DFT results

| compound | symmetry | system | theory | remark | result |
|---|---|---|---|---|---|
| Ir | - | Mo-vacancy complex, in the energetically most favorable arrangement on its migration route | DFT-r2SCAN | a rival form or path lies close; the same calculation in PBEsol missed its lab check | trace of the relaxation volume tensor -4.4 Å3 |
| amorphous SiO2 with 4.1 OH per nm² | - | reaction O-[C6H15Si]* + MoCl5 → O-MoCl4* + [C6H15Si]Cl at a full inhibitor layer of butyl(dimethylamino)dimethylsilane (bound by SiMe2(nBu)(NMe2) + H* → SiC6H15* + C2H7N; 2.1 per nm²), less one molecule per cell,, 1.45 nm² cell | r2SCAN+rVV10 | one patch of a glass that a learned potential made; the slab has a lower form | reacting Si···Cl separation at the transition state 2.41 Å; reacting Mo···O separation at the transition state 2.19 Å; reacting Si···O separation at the transition state 2.14 Å; reacting Mo···Cl separation at the transition state 2.45 Å |
| isolated neutral Fe–Lu diatomic system | - | lowest-lying state found, central collision (b = 0), energy in the centre-of-mass frame | scalar-relativistic MP2 | not checked against measurements; less sure, as one determinant describes the pair poorly; far from CCSD(T), as second order isn't enough | r_min(E = 3 eV) 1.517 Å; r_min(E = 10 eV) 1.374 Å |
| MoCl3 adsorbed on Si-terminated tetragonal MoSi2(112) | - | - | r2SCAN+rVV10//rev-vdW-DF2 | the same calculation in rev-vdW-DF2 missed its lab check on binding energies; some starts fell apart, so it may be short-lived | Gibbs free energy change on adsorption (harmonic) at 200 °C and 10 Pa -3.34 eV; Gibbs free energy change on adsorption (harmonic) at 300 °C and 10 Pa -3.06 eV; Gibbs free energy change on adsorption (harmonic) at 400 °C and 10 Pa -2.77 eV |
| an isolated pair of neutral Sr and Lu atoms | - | lowest electronic state found, the interaction energy over the bare nuclei's repulsion | scalar-relativistic r2SCAN | not checked against measurements | screening function φ(0.8 Å) 0.0115; screening function φ(0.9 Å) 0.00802; screening function φ(1 Å) 0.00565; screening function φ(1.1 Å) 0.00403; screening function φ(1.2 Å) 0.00290; screening function φ(1.3 Å) 0.00211 |
| Al₀.₆₇Sc₀.₃₃N in the NaCl (B1) structure containing 8.33% lanthanum on the metal sites | - | stress-free, Al₂₈Sc₁₆La₄N₄₈ SQS supercell, one configuration | r2SCAN+rVV10 | - | volume per cation 21.14 Å3 |
| sapphire (Al₂O₃) | - | N substituting for O paired with C substituting for O, charge +2, spin 1/2, about C1 symmetry, nucleus: Al with 4 O at 1.78 to 2.06 Å, 1 N at 1.97 Å and 1 C at 2.14 Å, 2.14 Å from the atom with the most spin | DD-PBE0 on HSE06 geometries | the isotropic part lacks core polarization | isotropic ²⁷Al HFCC -7.42 MHz; axial hyperfine coupling constant b of ²⁷Al with A∥ = a + 2b 4.43 MHz |
| fluorinated (110) surface of rutile SnO₂ bearing 4.7 terminal and 4.7 bridging F atoms per nm², following uptake of 4.7 HF molecules per nm² | - | removal of one surface atom as SnF4(g), A = 1.29 nm² per surface cell | r2SCAN+rVV10 | not checked against measurements; a rebuilt layer, which a real surface needn't reach; an upper bound; sensitive to the slab's thickness | minimum removal energy over the sites sampled, any ligands coming from the surface 1.67 eV |
| Au_2 cluster on H-terminated 4H-SiC(0001) (one H per top-layer Si atom) | - | minimum-energy geometry found, adsorbate–surface reaction allowed | r2SCAN+rVV10 | it reacts with the surface, and a lower structure may well be missing | d_min(Au-Au) in the cluster 2.75 Å; d_min to surface H 1.57 Å; net Bader charge of the cluster -0.64 e; net spin magnetization of the cluster by Hirshfeld partitioning 0.0 μ_B; metal–support adhesion energy of the whole cluster, with the free cluster held in its adsorbed shape (positive if bound) 2.48 eV |
| reaction Ti(CH3)2Cp2* → Ti(cyclo[CCHCHCHCH])(CH3)2(Cp)* + H* on Al-terminated Al3Ti(110) precovered with 2.7 CH3CH(CH2)CH3 per nm² | - | lateral cell area: 1.87 nm² | harmonic transition-state theory on RPBE//rev-vdW-DF2 | the barrier may be too high, as the path starts above the reactants' lowest state; may be too fast, as any rise to the separated fragments isn't counted | log₁₀ of the reaction probability per gas-surface collision at 300 °C, without blocking by the layer -32.5 |
| CsCl-structured RuAl(110) dosed with 8.0 H atoms per nm² at random positions and annealed | - | averaged over 2 configurations, surface cell area 101 Å² | r2SCAN + Boltzmann transport | this method missed its lab check on pure metals | fraction of drift momentum lost in surface scattering, 1 - p (0 if specular) 0.550; surface-scattering contribution to the resistivity–thickness product per surface, thick-film limit, averaged over current directions 6.00 μΩ cm nm; excess resistivity × film thickness per surface, thick-film limit, for current flow along [001] 2.10 μΩ cm nm; excess resistivity × film thickness per surface, thick-film limit, for current flow along [1-10] 9.89 μΩ cm nm |
| entrance-channel complex of the gas-phase ZrF₄ + CH₃ → ZrF₃ + CH₃F abstraction | - | in the doublet electronic state | ωB97X-D3(BJ) | - | d(Zr–F) for the bond broken by the reaction 1.91 Å; Mayer bond order of the Zr–F bond broken in the reaction 0.90; d(C–F) for the bond formed by the reaction 3.04 Å; C-F Mayer bond order (bond formed by the reaction) 0.00 |
| a-InGaZnO₄ (cooling rate 270 K/ps) | - | In atom (bonded to 5 O; 3.94 Å from the defect) at an O vacancy holding two H (charge 0; as two H on metals; the missing O was bonded to 2 In and 2 Zn; nearest metals Zn at 1.8 Å, Zn at 2.0 Å, In at 2.2 Å, Ga at 3.4 Å and Ga at 3.5 Å) | LAK on r2SCAN geometries | such values missed their lab check, which had only other elements; a learned potential made the glass; includes a lasting rearrangement of the glass | C_Q(¹¹⁵In) 333 MHz |
| the reaction Al(C2H5)(acac)* → Al(C2H5)* + acac* on Al/Ni-terminated NiAl(110) | - | acac: acetylacetonate | rev-vdW-DF2 | this method puts whole depositions too far uphill | reaction energy with each species adsorbed separately 0.85 eV |
| a 3-atom Sn cluster on monolayer MoS2 | - | lowest form found, unreacted with the surface | DFT-PBEsol | the same calculation in r2SCAN+rVV10 missed its lab check | cluster binding energy per atom vs. separated adatoms on the surface (positive = bound) 1.27 eV; reaction energy for cluster(N) → cluster(N−1) + isolated adatom, all adsorbed 1.97 eV |
| MoPt | Pmma | (110) top surface, current in that plane and perpendicular to [001], single crystal with fully diffuse surfaces | r2SCAN + a Boltzmann size-effect model | not checked against measurements; its bulk resistivity comes from a calculation that missed its lab check | film resistivity ρ at t = 5 nm, T = 295 K 27.1 uOhm cm; film resistivity ρ at t = 10 nm, T = 295 K 21.0 uOhm cm; film resistivity ρ at t = 20 nm, T = 295 K 18.0 uOhm cm |
| a C vacancy near the interface of SiO2 on 4H-SiC(1-100) | - | 5.6 Å into the 4H-SiC from interface 1, at a site bonded to 4 Si, Fermi level at the VBM of 4H-SiC, against graphite | DFT-HSE06 | one site in one model; not checked against measurements | defect formation energy in charge state +2 1.53 eV; defect formation energy in charge state +1 3.01 eV; defect formation energy in charge state 0 4.69 eV; defect formation energy in charge state -1 7.34 eV |
| Cu₂O(100) with 5.6 bridging OH/nm² (model of native copper oxide) | - | reaction O-H* + Ru(tmm)(CO)3 → O-Ru(CO)3(tmm·H)* (Ru(tmm)(CO)3 = tricarbonyl(trimethylenemethane)ruthenium) at a full inhibitor layer of butylphosphonic acid (bound by BuPO3H2 + OH* → PC4H10O3* + H2O; 5.6 per nm²), less one molecule per cell,, slab cell with a surface area of 1.43 nm² | r2SCAN+rVV10 | not checked against measurements; from a constrained structure, not a true saddle; the reference layer relaxed to a lower form | TS energy relative to separated reactants 4.40 eV; reaction barrier from the adsorbed state 5.03 eV; change in transition-state energy on inhibition, inhibited minus uninhibited, most favourable site on each surface 4.21 eV |
| RhHF5 adsorbed on Rh(111) | - | - | optB88-vdW//rev-vdW-DF2 | the same calculation in rev-vdW-DF2 missed its lab check | formation energy relative to Rh(s), HF(g) and H₂(g) 1.85 eV |
| titanium nitride TiN | - | interstitial F (Fᵢ) diffusion, path: the lowest for long-range travel | RPBE | not checked against measurements | migration energy barrier 0.94 eV; pressure derivative of the migration barrier, dE_m/dP 2.3 Å3; biaxial strain sensitivity of the activation energy for migration, (001) plane, tension positive, signed minimum over orientations -344 meV/%; highest slope of migration energy vs. tensile biaxial strain in the (001) plane among hop orientations 86 meV/%; smallest signed change in migration barrier per unit tensile strain over all orientations, uniaxial stress along [100] -140 meV/%; maximum strain derivative of the migration barrier over orientations, uniaxial stress along [100] (tensile strain positive) 211 meV/% |
| O_N substitution in the TiN(001)/amorphous HfO₂/TiN(001) sandwich containing 5.2 extra O per nm² | - | electrode plane in contact with the oxide, interface 1, first shell of 1 Hf + 5 Ti, defect coverage 8.6×10¹³ cm⁻² | DFT-r2SCAN | one site in one model; not checked against measurements | defect formation energy at the electrode Fermi level, referenced to O₂ and N₂ molecules -2.39 eV |
| H-transfer step from adsorbed C₂H₆ to the Mo(321) surface, C₂H₆* → C₂H₅* + H* | - | - | r2SCAN+rVV10//rev-vdW-DF2 | the same calculation in rev-vdW-DF2 missed its lab check | energy barrier for the surface reaction from the adsorbed initial state 0.42 eV; E_TS − E(gas-phase reactant) -0.08 eV |
| vapor-phase ligand metathesis of In(CH₃)₃ with Al(CH₃)₂Cl giving In(CH₃)₂Cl and Al(CH₃)₃ | - | - | collision-limit rate theory on PBE0-D3(BJ)//ωB97X-D3(BJ) | not checked against measurements; no saddle was found, and the real rate may be far lower | log10 of the upper-bound bimolecular rate constant in cm³/(molecule·s) at 100 °C (high-pressure limit) -11.3; log10 of the upper-bound bimolecular rate constant in cm³/(molecule·s) at 200 °C (high-pressure limit) -11.1; log10 of the upper-bound bimolecular rate constant in cm³/(molecule·s) at 300 °C (high-pressure limit) -10.9; log10 of the upper-bound bimolecular rate constant in cm³/(molecule·s) at 400 °C (high-pressure limit) -10.7 |
| gallium phosphide GaP | - | Fe substituting for Ga, Δμ_i = 0 for all elements, relative to the elemental phases | rev-vdW-DF2 with HSE06 band edges | not checked against measurements | E_form (E_F at midgap) 1.52 eV; q minimizing the formation energy E_f(q) at E_F = E_g/2 above the VBM -1 e |
| a free-standing (101) film of 8 cation layers cut from polar orthorhombic (Pca21) Hf0.5Zr0.5O2 | - | polar axis c, Hf and Zr in alternate planes, with 1 × (O replaced by N on the positive face and H⁺ added on the negative face) per 37 Å² cell | r2SCAN+rVV10 | not checked against measurements | effective CN in cation plane 1, counted from the surface toward which the polarization points 4.5; effective CN in cation plane 2, counted from the surface toward which the polarization points 6.0; effective CN in cation plane 3, counted from the surface toward which the polarization points 6.8; effective CN in cation plane 4, counted from the surface toward which the polarization points 6.7; effective CN in cation plane 5, counted from the surface toward which the polarization points 6.8; effective CN in cation plane 6, counted from the surface toward which the polarization points 6.8 |
| Ge(001)-(2×1):H surface, apart from the reacting sites | - | reaction Ge2H6(g) → GeH3* + GeH3* (dissociative adsorption) at the two atoms of one dimer (bare Ge and bare Ge), lateral cell area of 2.56 nm² | rev-vdW-DF2//r2SCAN+rVV10 | r2SCAN+rVV10 missed its lab check on barriers | energy barrier measured from the adsorbed state 0.92 eV; transition state energy with respect to the isolated reactants 0.44 eV; overall energy barrier (largest rise from any state to a later one) 0.92 eV |
| gaseous V(NMe2)4 | - | name: tetrakis(dimethylamido)vanadium | B2GP-PLYP-D3(BJ)//ωB97X-D3(BJ) | not checked against measurements | ionisation energy (vertical) 5.83 eV; adiabatic ionisation potential (AIP) 5.06 eV; adiabatic electron affinity E_ea 0.17 eV |
| Rh-site vacancy at the Al/Rh-terminated surface of the CsCl-type RhAl(110) slab | - | ideal truncation of the bulk crystal | r2SCAN + transition-state theory with r2SCAN vibrations | this method missed its lab check on pure metals' adatoms | log10 D of the defect itself, not weighted by its concentration, in cm²/s at 300 °C along [001] -20.9; log10 of the surface-layer thickness–diffusivity product for mass transport (δD, cm^3 s^-1), 100 °C, along [001], at exact stoichiometry -52.6; log10 of the surface-layer thickness–diffusivity product for mass transport (δD, cm^3 s^-1), 300 °C, along [001], at exact stoichiometry -37.8; log10 of the surface-layer thickness–diffusivity product for mass transport (δD, cm^3 s^-1), 400 °C, along [001], at exact stoichiometry -33.6 |
| Cl interstitial in amorphous In-Ga-O (In:Ga = 2:1) | - | site that at charge -1 holds Cl as chloride bridging three In cations at 2.54, 2.66 and 2.68 Å, Fermi energy at the conduction band bottom, half of one Cl₂ molecule as reference | HISS | a learned potential made the glass; not checked against measurements; one site in one model | formation energy in charge state -1 -1.07 eV |
| 1T-RhTe₂ | P-3m1, No. 164 | - | PBEsol + Boltzmann transport with electron-phonon scattering | the same calculation in r2SCAN missed its lab check; without dispersion, so weakly bound layers or chains may lie too far apart | a-axis phonon-limited resistivity at 295 K 23.3 uOhm cm; electron-phonon resistivity at 295 K along [001] 43.4 uOhm cm; resistivity due to phonon scattering at T = 295 K (1/σ_avg, with σ averaged over directions) 27.6 uOhm cm; phonon-limited electron mean free path at 295 K, calculated as ρλ divided by the phonon-limited resistivity 4.35 nm |
| W(110) at a terrace loading of 3.5 F/nm² | - | etch step *WF3 + *F → WF4(g) (the W is an adatom, and takes F from the terrace), A = 1.13 nm² per surface cell | rev-vdW-DF2//r2SCAN+rVV10 | not checked against measurements | surface reaction energy before product desorption 0.22 eV |
| rearranged form of bare C54-TiSi2(001), after adsorbing 0.6 Cl per nm² | - | removal of one surface atom as Ti(g), A = 1.57 nm² per surface cell | RPBE//r2SCAN+rVV10 | not checked against measurements; a rebuilt layer, which a real surface needn't reach; an upper bound | minimum removal energy over the sites sampled, any ligands coming from the surface 6.46 eV |